{"compound": "HMnOCl", "space_group": "Cmc21", "system": "Zn substituting for Mn, 1 in 8", "method": "DFT-LDA", "remark": "doubtful: it includes the strain energy of another functional's geometry", "substitution energy [eV]": -0.2}
{"compound": "P4N3Cl11", "space_group": "R3", "system": "Si substituting for N, 1 in 6", "method": "r²SCAN+rVV10", "remark": "doubtful: it includes the strain energy of another functional's geometry", "substitution energy [eV]": 3.4}
{"compound": "monoclinic CoSi", "space_group": "P21/c", "system": "point defect Mn_Co, 1/16 substitution", "method": "r2SCAN meta-GGA", "substitution energy [eV]": 0.7}
{"compound": "rhombohedral Y8C3NSe4", "space_group": "R-3m", "system": "point defect P_Se (site 1 of 2), 1/8 substitution", "method": "PET-OMat-S (machine-learned potential)", "substitution energy [eV]": 1.0}
{"compound": "monoclinic Au3Sn2Sb2", "space_group": "C2/m", "system": "point defect Ag_Au (7-fold site), 1/12 substitution", "method": "r²SCAN+SOC", "remark": "doubtful: it includes the strain energy of another functional's geometry", "substitution energy [eV]": 0.5}
{"compound": "tetragonal Fe2Pt9Au", "space_group": "P4/mmm", "system": "point defect Ni_Pt (site 3 of 4), 1/36 substitution", "method": "PET-OMat-S (machine-learned potential)", "substitution energy [eV]": 0.0}
{"compound": "tetragonal Mg3Cd2ZnTe6", "space_group": "P-4m2", "system": "point defect Sb_Te (site 2 of 3), 1/24 substitution", "method": "DFT-LDA", "remark": "doubtful: it includes the strain energy of another functional's geometry", "substitution energy [eV]": 1.9}
{"compound": "orthorhombic Sr2La2O5", "space_group": "Cmce", "system": "point defect Ba_La, 1/8 substitution", "method": "r2SCAN meta-GGA", "substitution energy [eV]": 4.3}